{"compound": "monoclinic HfO₂", "system": "F_O–Hᵢ pair, on the O site with 4 Hf neighbours at a mean 2.20 Å, net spin 1 μB at charge -1 and 0 μB at charge -2, in a metastable form at charge -1", "method": "DD-r2SCAN", "remark": "it has rearranged away from the named sites; one charge is never the lowest (negative U)", "ΔQ in the one-dimensional configuration coordinate diagram (-1/-2) [amu^½ Å]": 2.90, "largest single-atom relaxation between charge states -1 and -2 [Å]": 0.21}
{"compound": "wurtzite GaN", "space_group": "P6₃mc, No. 186", "system": "Fe_Ga defect, net spin 5 μB at charge 0 and 4 μB at charge -1", "method": "r2SCAN", "remark": "one charge would lose its carrier to a band; this level is far from its measurements", "ΔQ in the one-dimensional configuration coordinate diagram (0/-1) [amu^½ Å]": 0.83, "largest single-atom relaxation between charge states 0 and -1 [Å]": 0.07}
{"compound": "beta-Si₃N₄", "system": "Ir_Si defect, net spin 1 μB at charge 0 and 2 μB at charge -1", "method": "HSE06", "remark": "the spin is unsure", "ΔQ in the one-dimensional configuration coordinate diagram (0/-1) [amu^½ Å]": 1.41, "largest single-atom relaxation between charge states 0 and -1 [Å]": 0.12}
{"compound": "quartz (SiO₂)", "space_group": "P3₂21, No. 154", "system": "V_O–V_Si pair, net spin 1 μB at charge +1 and 0 μB at charge 0", "method": "HSE06", "remark": "one charge is never the lowest (negative U)", "ΔQ in the one-dimensional configuration coordinate diagram (+1/0) [amu^½ Å]": 3.30, "largest single-atom relaxation between charge states +1 and 0 [Å]": 0.27}
{"compound": "monoclinic ZnGaInO₄", "space_group": "P2/m, No. 10", "system": "Co_Ga defect, with its cations ordered, net spin 3 μB at charge +1 and 4 μB at charge 0", "method": "HSE06", "remark": "the spin is unsure", "ΔQ in the one-dimensional configuration coordinate diagram (+1/0) [amu^½ Å]": 1.85, "largest single-atom relaxation between charge states +1 and 0 [Å]": 0.18}
{"compound": "4H-SiC", "space_group": "P6₃mc, No. 186", "system": "Hᵢ defect, net spin 0 μB at charge +1 and 1 μB at charge 0", "method": "HISS", "remark": "one charge is never the lowest (negative U)", "ΔQ in the one-dimensional configuration coordinate diagram (+1/0) [amu^½ Å]": 1.68, "largest single-atom relaxation between charge states +1 and 0 [Å]": 1.18}
{"compound": "diamond cubic Si", "system": "Taᵢ defect, net spin 2 μB at charge +1 and 1 μB at charge 0", "method": "r2SCAN", "remark": "the spin is unsure", "ΔQ in the one-dimensional configuration coordinate diagram (+1/0) [amu^½ Å]": 1.02, "largest single-atom relaxation between charge states +1 and 0 [Å]": 0.07}
{"compound": "monoclinic ordered Hf₀.₅Zr₀.₅O₂", "space_group": "Pc, No. 7", "system": "Y_Hf defect, net spin 2 μB at charge +1 and 1 μB at charge 0, in a metastable form at charge 0", "method": "HISS", "remark": "the same atoms are lower as another defect", "ΔQ in the one-dimensional configuration coordinate diagram (+1/0) [amu^½ Å]": 3.42, "largest single-atom relaxation between charge states +1 and 0 [Å]": 0.17}
{"compound": "CuAu-type In₀.₅Ga₀.₅As", "system": "Ir_Ga defect, net spin 0 μB at charge +2 and 1 μB at charge +1", "method": "HSE06", "ΔQ in the one-dimensional configuration coordinate diagram (+2/+1) [amu^½ Å]": 3.03, "largest single-atom relaxation between charge states +2 and +1 [Å]": 0.12}
{"compound": "O-vacancy defect near the SiO₂/Si(001) interface, structure 3", "system": "2.7 Å into the amorphous SiO2 from interface 1, at a site bonded to 2 Si", "method": "HSE06", "remark": "one site in one model; one charge is only metastable; not converged with the cell's size; this method missed its lab check; includes rebonding", "ΔQ = (Σ m_i ΔR_i²)^½ between charge states +2 and 0 [amu^½ Å]": 14.1}
{"compound": "zincblende Si₀.₅Ge₀.₅", "system": "Ta_Si defect, an ordered alloy, net spin 1 μB at charge 0 and 2 μB at charge -1", "method": "HSE06", "ΔQ in the one-dimensional configuration coordinate diagram (0/-1) [amu^½ Å]": 0.83, "largest single-atom relaxation between charge states 0 and -1 [Å]": 0.03}
{"compound": "bixbyite Y₂O₃", "system": "V_O defect, net spin 0 μB at charge 0 and 1 μB at charge -1", "method": "DD-r2SCAN", "ΔQ in the one-dimensional configuration coordinate diagram (0/-1) [amu^½ Å]": 1.96, "largest single-atom relaxation between charge states 0 and -1 [Å]": 0.10}
{"compound": "interstitial H near the interface of pseudomorphic Si0.75Ge0.25 on Si(001)", "system": "8.3 Å into the Si0.75Ge0.25 from interface 1, bonded to 2 Si at charge +1, bonded to 1 Si at charge -1", "method": "HSE06", "remark": "one site in one model; this method missed its lab check; includes rebonding", "ΔQ = (Σ m_i ΔR_i²)^½ between charge states +1 and -1 [amu^½ Å]": 5.4}
{"compound": "m-ZrO₂", "system": "Ru_Zr defect, net spin 3 μB at charge +1 and 2 μB at charge 0", "method": "HISS", "ΔQ in the one-dimensional configuration coordinate diagram (+1/0) [amu^½ Å]": 1.51, "largest single-atom relaxation between charge states +1 and 0 [Å]": 0.14}